Calculated properties

PBE+D3(BJ) run on NbS2 (space group #194), 2D sheet, 2 layers finished: cleavage energy = 0.6 J/m²
TPSS run on cubic BP finished: calculated band gap = 1.4 eV [experiment: band gap = 1.97 eV (zinc blende, single crystal, 298 K, indirect, electroluminescence)]